{"formula": "monoclinic ordered Zr0.5Ti0.5Te0.25S0.25Se1.5", "sg": "Pm", "case": "superlattice with 2/2 periodicity", "xc": "r2SCAN+D3(BJ)", "Zr–neighbour distance averaged over the 6 closest atoms [Å]": 2.679, "Ti–neighbour distance averaged over the 6 closest atoms [Å]": 2.589}